Computed values

r2SCAN+rVV10 with HSE06 band edges gives the Ca2SnO4 (010) (Pbam)/BN (0001) (P63/mmc) heterojunction a valence offset (film less substrate) of -1.01 eV and a conduction offset (film less substrate) of -2.05 eV.
r2SCAN+rVV10 with HSE06 band edges predicts that Rh(111) on CaF2(111) (fluorite structure) has an electron barrier of 4.12 eV.